BaLaZn2 (P4/mmm); r²SCAN; density of states at the Fermi energy 0.61 per eV per atom
Ca2Zn3Bi4 (Cmce); r2SCAN+rVV10; density of states at the Fermi energy 0.33 per eV per atom
Y4Al5Si2 (P2/m); r²SCAN; density of states at the Fermi energy 0.46 per eV per atom
TiNiSn (Pnma); r²SCAN; density of states at the Fermi energy 0.69 per eV per atom
eta-carbide-type Ti4Ni2O; r²SCAN; density of states at the Fermi energy 0.64 per eV per atom
CaRh3P2 (C2/m); r²SCAN; density of states at the Fermi energy 0.34 per eV per atom
Na2RaSn (Pmmn); r²SCAN; density of states at the Fermi energy 0.025 per eV per atom
Ta4Nb5W2 (P-1); r²SCAN; density of states at the Fermi energy 1.09 per eV per atom
V3Rh3Pd2 (Immm); r²SCAN; density of states at the Fermi energy 0.81 per eV per atom
Sr3Pt7Cu2 (R-3m); r²SCAN; density of states at the Fermi energy 0.49 per eV per atom
La2RhAu (R-3m); r²SCAN; density of states at the Fermi energy 0.49 per eV per atom
Ca2IrZn3 (P6_3/mmc); r²SCAN; density of states at the Fermi energy 0.58 per eV per atom
CaHf2Zn9 (R-3m); r²SCAN; density of states at the Fermi energy 0.43 per eV per atom
Mg4AuSn (R-3m); r²SCAN; density of states at the Fermi energy 0.37 per eV per atom
Pd7InAs2 (I4/mmm); r²SCAN; density of states at the Fermi energy 0.38 per eV per atom
Pt5Ga2 (Pnma); r²SCAN; density of states at the Fermi energy 0.43 per eV per atom